Task: estimate the HSE06 hybrid DFT result for Ru2MgCaO6 (No. 149) (remark: not the ground state; doubtful).
Answer: formation enthalpy -1.71 eV/atom

Task: estimate the HSE06 hybrid DFT result for the (100) surface of MoHfO4 (No. 65) (6.7 Å film).
Answer: net magnetization 0.33 μB/atom